CaYCo2Si [Imm2]; MS1; D(E) averaged from about 0.2 eV below to about 0.2 eV above EF: 0.515 states/eV per atom
AlCu6 [C2/m], in the CoCu6 lattice; HSE06; D(E) averaged from about 0.2 eV below to about 0.2 eV above EF: 0.221 states/eV per atom
Si3W2C2N3 [R3m], under 16 GPa; r2SCAN+rVV10; D(E) averaged from about 0.2 eV below to about 0.2 eV above EF: 0.184 states/eV per atom
Ru7Al [Fm-3m], in the Co7Al lattice; PBEsol; D(E) averaged from about 0.2 eV below to about 0.2 eV above EF: 0.822 states/eV per atom
Hf5C4S [R-3m]; PBEsol; D(E) averaged from about 0.2 eV below to about 0.2 eV above EF: 0.419 states/eV per atom
TiTaCr [Imma]; HSE06; D(E) averaged from about 0.2 eV below to about 0.2 eV above EF: 0.592 states/eV per atom; Voigt–Reuss–Hill shear modulus: 66.84 GPa; Hill-averaged Young's modulus: 180.3 GPa; polycrystalline Poisson's ratio ν (Hill average): 0.349; isotropic aggregate VP: 5.301 km/s; polycrystalline shear wave velocity: 2.554 km/s
Ta3PdNi2 [P4/mmm]; PBEsol (remark: doubtful); D(E) averaged from about 0.2 eV below to about 0.2 eV above EF: 0.948 states/eV per atom
Pt3AgCu4 [P2/m]; PBEsol; D(E) averaged from about 0.2 eV below to about 0.2 eV above EF: 0.408 states/eV per atom
ordered YSe0.8S0.2 [I4/mmm]; OFR2; D(E) averaged from about 0.2 eV below to about 0.2 eV above EF: 0.488 states/eV per atom
Ba3Zn2Sn4 [C2/m]; BEEF-vdW; D(E) averaged from about 0.2 eV below to about 0.2 eV above EF: 0.291 states/eV per atom
Ta2W6NbCr [Amm2]; r²SCAN; D(E) averaged from about 0.2 eV below to about 0.2 eV above EF: 0.442 states/eV per atom
Hf2Ti2NbN5 [R-3m], +2.4% biaxial (0001) strain at constant perpendicular cell length; HSE06; D(E) averaged from about 0.2 eV below to about 0.2 eV above EF: 0.268 states/eV per atom; E_strained − E_unstrained: 23.13 meV/atom; average of the two in-plane principal stresses (tension taken as positive): 13.87 GPa
Sc4ZrAg [P4/mmm], +2.4% biaxial (001) strain at constant perpendicular cell length; r2SCAN+SOC; D(E) averaged from about 0.2 eV below to about 0.2 eV above EF: 1.402 states/eV per atom
delta-Pd2Al3 [P-3m1], +1% uniaxial strain along [1-100]; r²SCAN; D(E) averaged from about 0.2 eV below to about 0.2 eV above EF: 0.213 states/eV per atom; E_strained − E_unstrained: 0.884 meV/atom; tension-positive uniaxial stress: 1.781 GPa
KSc2Cl6 [P-31m], in the KSc2Br6 lattice; r²SCAN; D(E) averaged from about 0.2 eV below to about 0.2 eV above EF: 1.333 states/eV per atom
La2AgAuSn4 [Amm2]; r2SCAN+rVV10+SOC; D(E) averaged from about 0.2 eV below to about 0.2 eV above EF: 0.356 states/eV per atom